Simulation summary

DFT (LDA) gives a neutral Li interstitial in SnGe6Si9 (Pm) (32-atom cell, from the pure elements) (remark: doubtful: it includes the strain energy of another functional's geometry) an E_f of -0.14 eV.
r²SCAN+rVV10 gives the V_O[0] defect in CoPbO₆At (P312, trigonal) (pure-element reservoirs, 27-atom supercell) (remark: doubtful: the cell isn't fully relaxed) an E_f of 1.21 eV.
DFT-HSE06 predicts that the V_Sn[0] defect (site 2 of 2) in Pb₃CdSn₂Te₆ (Pm, monoclinic) (pure-element reservoirs, 24-atom supercell) (remark: doubtful: it includes the strain energy of another functional's geometry) has an E_f of 0.95 eV.
DFT (LDA) gives a neutral F interstitial in TlPdF3 (Pm-3m) (40-atom cell, from the pure elements) (remark: doubtful: it includes the strain energy of another functional's geometry) an E_f of -1.11 eV.
DFT (LDA) gives the Zn_Ag[0] defect (site 4 of 4) in Ag₉Zn₂Ga (P4/mmm, tetragonal) (pure-element reservoirs, 24-atom supercell) (remark: doubtful: it includes the strain energy of another functional's geometry) an E_f of 0.05 eV.
DFT-r2SCAN predicts that the V_Ge[0] defect (next to 1 Ge and 3 Si) in Ge₄Si₉C (Cm, monoclinic) (pure-element reservoirs, 28-atom supercell) (remark: doubtful: it includes the strain energy of another functional's geometry) has an E_f of 2.79 eV.
GAM gives the V_Ra[0] defect in Ra₂YOsO₆ (I4/mmm, tetragonal) (pure-element reservoirs, 40-atom supercell) (remark: not the ground state; doubtful: it includes the strain energy of another functional's geometry) an E_f of 4.49 eV.
DFT-HSE06 predicts that the Hfᵢ[0] defect in HfPtGa₆ (R3̄m, rhombohedral) (pure-element reservoirs, 32-atom supercell) (remark: doubtful: it includes the strain energy of another functional's geometry) has an E_f of 0.24 eV.
DFT-r2SCAN gives the V_Ta[0] defect in TaRuCo₂ (I4/mmm, tetragonal) (pure-element reservoirs, 32-atom supercell) an E_f of 4.48 eV.
DFT-r2SCAN predicts that the In_Ga[0] defect in In₄Ga₂P₃As₃ (P4̄m2, tetragonal) (pure-element reservoirs, 24-atom supercell) (remark: doubtful) has an E_f of 0.13 eV.
BEEF-vdW predicts that the V_Ni[0] defect (4-fold site) in Y₂CoNi₃Ga₄ (P4̄m2, tetragonal) (pure-element reservoirs, 30-atom supercell) (remark: doubtful: it includes the strain energy of another functional's geometry) has an E_f of 0.71 eV.
DFT-r2SCAN gives the V_Ir[0] defect in Ru₆IrAg (P4/mmm, tetragonal) (pure-element reservoirs, 32-atom supercell) an E_f of 3.73 eV.
DFT-HSE06 gives the V_Ga[0] defect in cesium tetrabromogallate (Pnma, orthorhombic) (pure-element reservoirs, 24-atom supercell) (remark: doubtful: it includes the strain energy of another functional's geometry) an E_f of 5.27 eV.
SevenNet-l3i5+D3(BJ) (machine-learned potential) gives a neutral C vacancy (next to 2 Si and 2 Ti) in TiSi4C5 (Imm2) (50-atom cell, from the pure elements) an E_f of 2.08 eV.
SCAN+rVV10 gives the Zn_Be[0] defect (site 1 of 2) in Be₂Cd₂Zn₃S₇ (Cm, monoclinic) (pure-element reservoirs, 42-atom supercell) (remark: doubtful: it includes the strain energy of another functional's geometry) an E_f of 0.37 eV.
DFT-HSE06 predicts that the Pt_Rh[0] defect in RhPt₂B (Pmmn, orthorhombic) (pure-element reservoirs, 32-atom supercell) (remark: doubtful: it includes the strain energy of another functional's geometry) has an E_f of 0.02 eV.
DFT-r2SCAN gives the Zn_Al[0] defect in Sc₃Zn₉Al₂ (C2/m, monoclinic) (pure-element reservoirs, 28-atom supercell) an E_f of 0.17 eV.
DFT (LDA) predicts that a neutral Co interstitial in MoCo3Si5 (I-4m2) (36-atom cell, from the pure elements) (remark: doubtful: it includes the strain energy of another functional's geometry) has an E_f of -0.52 eV.
DFT-r2SCAN predicts that the Te_Pb[0] defect in PbCdSeTe (R3m, rhombohedral) (pure-element reservoirs, 28-atom supercell) (remark: doubtful: it includes the strain energy of another functional's geometry) has an E_f of 3.09 eV.
DFT-r2SCAN gives the v_Ga[0] defect in V₃GaC₂ (P6₃/mmc, hexagonal) (pure-element reservoirs, 48-atom supercell) an E_f of 2.31 eV.
r²SCAN+SOC gives the V_La[0] defect (next to 3 As, 3 Ge and 8 La) in La₁₀Ge₃As₃ (P31m, trigonal) (pure-element reservoirs, 48-atom supercell) (remark: doubtful: it includes the strain energy of another functional's geometry) an E_f of 1.18 eV.
DFT-PBEsol predicts that the V_Mo[0] defect in TiMoNi₂Al₄ (Pmm2, orthorhombic) (pure-element reservoirs, 32-atom supercell) has an E_f of 1.53 eV.
DFT-HSE06 gives the In_Au[0] defect (11-fold site) in CoPdAu₂In (P3m1, trigonal) (pure-element reservoirs, 30-atom supercell) (remark: doubtful: it includes the strain energy of another functional's geometry) an E_f of -0.08 eV.
DFT-r2SCAN gives the Pt_Ni[0] defect (site 2 of 2) in FePtNi₂ (I4/mmm, tetragonal) (pure-element reservoirs, 48-atom supercell) an E_f of -0.07 eV.
DFT-r2SCAN gives a neutral Fe-on-Ta antisite (8-fold site) in Ta3W2Fe (P4/mmm) (24-atom cell, from the pure elements) an E_f of 1.51 eV.
DFT-PBEsol predicts that the V_Ag[0] defect in SrYAgSe₃ (C2/m, monoclinic) (pure-element reservoirs, 36-atom supercell) (remark: doubtful: it relaxed to a cell whose proportions differ from the given one's by over 8%) has an E_f of 0.52 eV.
DFT-HSE06 predicts that the V_Ru[0] defect in Zr₂RuGa₃ (P6₃/mmc, hexagonal) (pure-element reservoirs, 36-atom supercell) (remark: doubtful: it includes the strain energy of another functional's geometry) has an E_f of 2.89 eV.
PET-MAD-S 1.6 (machine-learned potential) predicts that the V_C[0] defect (site 2 of 2) in W₄C₃ (I4/mmm, tetragonal) (35-atom host supercell, C-rich regime) has an E_f of -0.69 eV.
PET-OMAD-S (machine-learned potential) predicts that the Xeᵢ[0] defect in La₈Si₅As (I4̄, tetragonal) (pure-element reservoirs, 28-atom supercell) has an E_f of 2.47 eV.
GAM gives a neutral Ga vacancy (4-fold site) in ScInGa2O6 (Cm) (30-atom cell, from the pure elements) (remark: doubtful: it includes the strain energy of another functional's geometry) an E_f of 8.69 eV.
PET-OMat-S (machine-learned potential) predicts that a neutral Te vacancy (site 1 of 6) in MgCdZn4Te6 (P3m1) (48-atom cell, from the pure elements) has an E_f of 2.23 eV.
r²SCAN+D3(BJ)-ATM predicts that the V_Pt[0] defect (site 2 of 3) in Sr₂Pt₄GaAl₃ (P4̄m2, tetragonal) (pure-element reservoirs, 30-atom supercell) has an E_f of 1.99 eV.